- diamond cubic Si, substitutional gold dopant adjacent to a substitutional nitrogen dopant, lowest formation energy configuration for each q: DD-r2SCAN (remark: the spin is unsure) trap level Et − Ev (+/0) 0.17 eV, pressure dependence of the (+1/0) level above EV, d(ET − EV)/dP 2 meV/GPa, pressure dependence of the (+1/0) level depth below EC, d(EC − ET)/dP -19 meV/GPa